crystal & symmetry & system & functional & remark & result \\
\hline
a-In-Ga-O (cation ratio In:Ga = 1:1) & - & O atom (bonded to 1 In and 2 Ga; 2.94 Å from the defect) at an O vacancy holding one H (charge -1; as H on metal; the missing O was bonded to 1 In and 2 Ga; nearest metals Ga at 1.7 Å, In at 2.0 Å, Ga at 3.0 Å, Ga at 3.5 Å and Ga at 3.5 Å) & DFT (r2SCAN) & not checked against measurements; a learned potential made the glass; it may ionize in a larger cell; metals trap two of the electrons, and in HSE06 such forms are almost never as stable as charge +1; includes a lasting rearrangement of the glass; without the cell's charged background, about 0.2 eV higher per unit of positive charge; with the core hole its sign may differ & initial-state O 1s binding-energy shift (relative to its element's mean in the defect-free film) 0.19 eV; initial-state O 1s binding-energy shift (relative to the same atom without the defect) 0.27 eV \\
(111)-oriented TiN with O on every N site of the next growth layer and H attached to one of every three such O atoms & - & surface O atom (bonded to 3 Ti; accepting an H bond from N; 0.1 Å below the adsorbate-free surface's top heavy atom; one of 3 alike) beside reacted Hf(NMe2)4 (turned into C8H27HfN4 (with H3 from the slab, on O)), coverage 0.62 × 10¹⁴ cm⁻² & r²SCAN on r²SCAN+rVV10 geometries & an idealized termination; other products may be lower & Bader charge of O (ground state) -1.28 e; range of the initial-state O 1s shifts over the like atoms (highest less lowest) 0.06 eV \\
acid hydrolysis of the Si–O bond in the low-k organosilicate cluster model Si(CH$_{3}$)$_{2}$(OH)-OH by aqueous H$_{3}$O⁺ & - & 1 M etchant, 3 more waters treated explicitly, associative channel & PBE0-D3(BJ)/SMD//B3LYP-D4 & this method missed its lab check; in ωB97M-V/SMD it lies below a neighboring minimum, so is no barrier from that side; probably too high, as the hydronium must stay beside the bond & Gibbs energy of the first transition state relative to the separated reactants (Si-O forms and H transfer, 25 °C) 74.6 kJ/mol; Gibbs energy of the second transition state relative to the separated reactants (Si-O breaks and H transfer, 25 °C) 73.3 kJ/mol \\
a-InGaZnO (In:Ga:Zn = 4:1:1) & - & O atom (bonded to 4 In at 2.13 to 2.40 Å), defect-free quenched configuration #6 & r²SCAN with semicore states & such values missed their lab check; a learned potential made the glass & quadrupole coupling C_Q of ¹⁷O -1.72 MHz \\
Langmuir–Hinshelwood step Al(CH$_{3}$)$_{3}$Cl* + WO$_{2}$Cl* → Al(CH$_{3}$)$_{2}$Cl* + WO$_{2}$(CH$_{3}$)Cl* on W(110) & - & - & rev-vdW-DF2 & this method puts whole depositions too far uphill; a bond is so stretched that an adsorbate may be little more than its pieces & reaction energy (each species adsorbed separately) 0.22 eV \\
cleavage of the Al-O bond in Al(OH)$_{2}$(H$_{2}$O)-OSi(OH)$_{3}$ (a model cluster for Al silicate) by aqueous HCl & - & extra explicit H2O: 3, etchant: 1 mol/L, preassociated, pathway: metal binds incoming ligand first & ωB97M-V/SMD//B3LYP-D4 & this method missed its lab check; the metal has fewer neighbors than in many solids, so may react far more easily than its film; the metal may hold too few waters; ωB97M-V's barriers on metals are below measured ones; forms with a further bridge, which can be much lower, were left out & Gibbs energy barrier at 25 °C (largest rise from the reactants or any minimum reached first) 60.3 kJ/mol; log10 of the Eyring rate per bond in s⁻¹ (25 °C, 1 mol/L of preassociated etchant) 2.2 \\
HfSSe (S-Hf-Se from the bottom) on ZrS$_{2}$ bilayer in AbC CbA stacking & - & stacking listed bottom to top, anions in uppercase, layers strained to a common in-plane lattice constant & DFT-LDA & not checked against measurements & energy relative to AbC AcB stacking 47.11 meV per unit cell; interlayer spacing between the facing atomic planes 3.332 Å; electrostatic potential step (vacuum above minus below) 9.7 mV \\
amorphous Zr2Al2O7 & - & reaction Zr-O + HCl → Zr-Cl + H-O of one molecule with one Zr-O bond, at one 2.17 Å bond picked as typical, with the attacked Zr bonded to 8 O, and the leaving O to 1 Al and 2 Zr at angles of 97° and 112° to the bond & PBE0-D3(BJ) on r²SCAN+rVV10 geometries & the same calculation in r2SCAN+rVV10 missed its lab check on reaction energies; a learned potential made the glass; other bonds change too; the search is unsure in glasses with a metal; the molecule splits at another bond first; the attacked bond doesn't fully break & reaction energy (from the free gas and the empty glass, negative if favourable) 2.02 eV \\
a-InGaZnO (In:Ga:Zn = 10:1:1) & - & O atom (bonded to 4 In at 2.10 to 2.32 Å), defect-free quenched configuration #6 & r²SCAN with semicore states & such values missed their lab check; a learned potential made the glass & quadrupole coupling C_Q of ¹⁷O -2.27 MHz \\
amorphous Ga$_{2}$O$_{3}$ (a-Ga$_{2}$O$_{3}$) & - & O atom (bonded to 3 Ga; 2.30 Å from the defect) at interstitial H (charge -1; as H on metal; nearest metals Ga at 1.6 Å, Ga at 2.0 Å, Ga at 2.7 Å, Ga at 2.9 Å and Ga at 2.9 Å) & DFT (r2SCAN) & not checked against measurements; a learned potential made the glass; usually not the lowest form at this charge; without the cell's charged background, about 0.2 eV higher per unit of positive charge; with the core hole its sign may differ & initial-state O 1s binding-energy shift (relative to its element's mean in the defect-free film) -0.43 eV; initial-state O 1s binding-energy shift (relative to the same atom without the defect) -0.45 eV \\
V_O with 2 H added near the interface of Al$_{2}$O$_{3}$ on Ga-terminated GaAs(001) & - & 0.1 Å into the amorphous Al2O3 from interface 1, the upper cation-terminated (001) face of GaAs against Al2O3 & HISS & one site in one model; includes a wider rearrangement of the stack; the same calculation in HSE06 missed its lab check & transition level above valence band of GaAs (+2/0) 1.07 eV; transition level above valence band of GaAs (0/-2) 1.53 eV \\
wurtzite AlN & P6$_{3}$mc & substitutional platinum impurity at the aluminum site, total magnetic moment 2 μB for q = +1 and 3 μB for q = 0 & DD-r²SCAN & from an extrapolated curve; such barriers missed their lab check, and real ones can be far lower & classical capture barrier from the configuration-coordinate curves (hole capture at charge 0) 0.66 eV \\
acid hydrolysis of the Cd–Se bond in the CdSe cluster model Cd(OH)(H$_{2}$O)$_{2}$-SeH by aqueous H$_{3}$O⁺ & - & 3 extra explicit H2O, [etchant] = 1 M, hydrolysis pathway & ωB97M-V/SMD//B3LYP-D4 & this method missed its lab check; includes the metal's uptake of water; the metal may hold too few waters & Gibbs energy of the reactant complex relative to the separated reactants (25 °C) -56.6 kJ/mol; Gibbs energy of the product complex relative to the separated reactants (25 °C) -14.8 kJ/mol \\
bare Ru(0001) & - & surface Ru atom (bonded to 9 Ru, and to C and Zr of the adsorbate; 0.2 Å above the adsorbate-free surface's top heavy atom) beside intact adsorbed ZrCp(NMe2)3, coverage 0.99 per nm² & RPBE ΔSCF on r²SCAN+rVV10 geometries & its lab check passed, but had no case like this; partly dissociated, with a bond stretched by over 18% & core-level Ru 3d5/2 binding energy (from the Fermi level, calibrated to one measured line) 279.70 eV; core-level Ru 3d5/2 binding-energy shift (relative to the substrate's own line) -0.29 eV \\
cubic BN & - & hydrogen interstitial complexed with a substitutional carbon impurity at the boron site, charge state +1, total spin 1/2, approximate point group C3v & hybrid DFT (HSE06) & - & net spin on all the B atoms 0.11 electrons; net spin on all the C atoms 0.46 electrons; net spin on all the H atoms 0.11 electrons; net spin on all the N atoms 0.32 electrons \\
activated complex for hydrogen diffusion into the (110) face of RuAl terminated by aluminum and ruthenium & - & 10.5 hydrogen atoms per square nanometre adsorbed (8 per cell), the most weakly bound one between its most stable site up to 2.15 Å deep and its most stable site 2.15 to 4.3 Å deep, the others staying on the surface & rev-vdW-DF2 & - & largest displacement of a host atom (in the cell, from all its H atoms together) 0.25 Å; strain energy of the host lattice (in the cell, from all its H atoms together) 0.54 eV \\